With r2SCAN ΔSCF, we obtain for an O atom (neighbours In at 2.08 Å (which has 5 O), In at 2.12 Å (5 O), In at 2.33 Å (6 O), In at 2.34 Å (6 O)) in low-density non-crystalline InGaZnO₄ (mass density 5.53 g/cm³) (defect-free, melt-quenched sample 1) (remark: not checked against measurements; a learned potential made the glass) an O 1s BE shift vs. mean O BE of the defect-free film of 0.02 eV.